Calculated properties

Fe<sub>3</sub>GaAl<sub>2</sub> (C2/m); DFT-r2SCAN; E<sub>form</sub>: -0.21 eV atom⁻¹
RuCu<sub>3</sub>Si<sub>3</sub> (P-1); DFT-r2SCAN; E<sub>form</sub>: -0.21 eV atom⁻¹
GeRu<sub>2</sub>O<sub>6</sub> (P2<sub>1</sub>/c); DFT-r2SCAN; E<sub>form</sub>: -1.40 eV atom⁻¹
PdNbO<sub>4</sub> (P2/c); DFT-r2SCAN; E<sub>form</sub>: -1.80 eV atom⁻¹